Calculated properties

crystal  symmetry  case  method  ionization energy [eV]
Ag2Zr(SeO3)2F2  Cmce  (021) surface plane, half a layer of Ag2Se4 termination above O, from the bulk band edges  DFT (r2SCAN)  5.85